Crystal, Space group, Case, Functional, Mean isomer shift δ with respect to InSb [mm/s]
SnSb₃P₄O₁₆, #6, 121Sb Mössbauer spectrum, DFT (r2SCAN), -6.22